First-principles data

[ωB97X-D3(BJ)] gas-phase protolysis Ru(CH2CHCH2)2(cod) + N2H4 → Ru(CH2CHCH2)(NH2NH)(cod) + CH3CHCH2, cod: 1,5-cyclooctadiene: newly formed Ru–N bond distance in product 1 = 2.07 angstrom, Mayer bond order between the newly bonded Ru and N atoms in the first product = 1.29, Hirshfeld charge of Ru in the first product = 0.41 e, d(H–C) of the new bond in the second product = 1.10 angstrom, Mayer bond order of the new H-C bond in the second product = 0.96